Calculated properties

HSE06 run on BiPO4 in I41/a finished: mean electron effective mass = 0.62 m_e
r2SCAN run on Sc4RhCu2In in R-3m, external pressure of 8 GPa finished: change in volume = -6.769 %
AM05 run on NbRuFeIn in F-43m finished: formation energy = -0.1 eV/atom
r2SCAN run on Hf4S in Pm-3m finished: density of states within about 0.2 eV of the Fermi level = 0.555 states/eV per atom, shear modulus (Hill average) = 78.59 GPa, Young's modulus (Hill average) = 197.7 GPa, elastic constant C11 = 290.1 GPa, elastic constant C12 = 58.88 GPa, elastic constant C44 = 60.42 GPa